First-principles data

DFT (LDA) gives tetragonal NiCuAl₂ [P4/mmm] an average DOS within approximately ±0.2 eV of the Fermi level of 0.220 states/eV per atom and an average Fermi velocity of 9.447 10⁵ m/s.
DFT (LDA) gives cubic YSn₃ (111) [Pm-3m] (13.3 Å thick film) (remark: doubtful) an average DOS within approximately ±0.2 eV of the Fermi level of 0.489 states/eV per atom.